CoFe9Pd2 (P4/mmm, tetragonal), +1.5% biaxial strain parallel to (001), zero out-of-plane strain / PBEsol / density of states within about 0.4 eV of the Fermi level: 0.846 states/eV per atom / spin polarisation near the Fermi level: -50.04 % / largest spin moment on one atom: 2.844 μB / mean in-plane stress, positive in tension: 5.798 GPa